Simulation summary

CsTiCl3 in P63/mmc
functional: PET-OMat-S (machine-learned potential)
ΔHf: -1.9 eV per atom
measured: formation enthalpy = -245.7 kcal/mol

Ta2S5 in Cmmm, orthorhombic
functional: WC
remark: doubtful: it includes the strain energy of another functional's geometry
ΔHf: -0.7 eV per atom

Pt3NiSi4 in Pm
functional: DFT-PBE
remark: doubtful: it includes the strain energy of another functional's geometry
ΔHf: -0.6 eV per atom

InGa2AlS6 in R3
functional: MACE-MPA-0 (machine-learned potential)
ΔHf: -0.6 eV per atom